Computed values

r2SCAN+U+rVV10 predicts that a (100)-oriented Ti$_{2}$SnO$_{6}$ surface [Pbcn] has a surface energy of 1.6 J/m2.
r2SCAN+U gives Mn$_{2}$VO$_{3}$(PO$_{4}$) [Cm] a density of 3.81 g/cm³ and an energy above competing phases of -12 meV/atom.
DFT-r2SCAN predicts that Mn5Co6Si [Immm] has a shear modulus of 129 GPa and a Young's modulus of 322 GPa.
DFT-r2SCAN predicts that BaAgP [P6$_{3}$/mmc] has a shear modulus of 36 GPa and a Young's modulus of 88 GPa.
r2SCAN+rVV10 gives 1T-ZrTe$_{2}$ a density of 6.20 g/cm³, a cohesive energy of 4.72 eV/atom and a states at Fermi level of 0.199 per eV per atom. In experiments on ZrTe2 (P-3m1), the density is 6.38 g/cm³ and the cohesive energy is 4.58 eV per atom (heats of formation).
DFT-r2SCAN predicts that a (212)-oriented Au$_{2}$RhIn surface [P4/mmm] has a work function of 4.6 eV.
r2SCAN+U gives PrYO$_{3}$ [Pnma] a density of 6.12 g/cm³ and an energy above competing phases of 26 meV/atom.
DFT-r2SCAN gives a (211)-oriented In$_{2}$Ru$_{2}$O$_{7}$ surface [Fd$\bar{3}$m] (remark: may be polar) a surface energy of 1.6 J/m2.